[ensemble Monte Carlo (on r²SCAN's valleys corrected by HSE06)] RuAsP [P2/m]: electron drift velocity at 100 kV/cm = 1.01 10⁷ cm/s
[ensemble Monte Carlo (on r²SCAN's valleys corrected by HSE06)] Al2AsP [I-42d]: electron drift velocity at 100 kV/cm = 1.43 10⁷ cm/s
[ensemble Monte Carlo (on r²SCAN's valleys corrected by HSE06)] defect chalcopyrite zinc aluminum selenide: electron drift velocity at 100 kV/cm = 1.31 10⁷ cm/s
[ensemble Monte Carlo (on r²SCAN's valleys corrected by HSE06)] beta-Ga2Se3 [Cc]: electron drift velocity at 100 kV/cm = 0.92 10⁷ cm/s
[ensemble Monte Carlo (on r²SCAN's valleys corrected by HSE06)] ordered Ga0.75Al0.25P [I-42m]: electron drift velocity at 100 kV/cm = 1.01 10⁷ cm/s
[ensemble Monte Carlo (on r²SCAN's valleys corrected by HSE06, with an input set by hand)] CsCuZrS3 [Cmcm], bands: hse06, direction: fastest, kelvin: 300, field: 100, length: 50, screening: 0.08 (remark: with an input chosen by hand, with couplings borrowed from higher states): electron drift velocity at 100 kV/cm = 0.57 10⁷ cm/s, average electron energy at 100 kV/cm = 0.050 eV, mean electron velocity over the first 50 nm of travel (E = 100 kV/cm) = 0.55 10⁷ cm/s, Monte Carlo electron mobility along the field = 65 cm2/V·s
[ensemble Monte Carlo (on r²SCAN's valleys corrected by HSE06)] CZSiS [Pmn2_1]: electron drift velocity at 100 kV/cm = 1.27 10⁷ cm/s
[ensemble Monte Carlo (on r²SCAN's valleys corrected by HSE06, with an input set by hand)] BGGS [P1], bands: hse06, direction: fastest, kelvin: 300, field: 100, length: 50, deformation: 0.5 (remark: with an input chosen by hand): electron drift velocity at 100 kV/cm = 0.35 10⁷ cm/s, average electron energy at 100 kV/cm = 0.055 eV, mean electron velocity over the first 50 nm of travel (E = 100 kV/cm) = 0.345 10⁷ cm/s, Monte Carlo electron mobility along the field = 41 cm2/V·s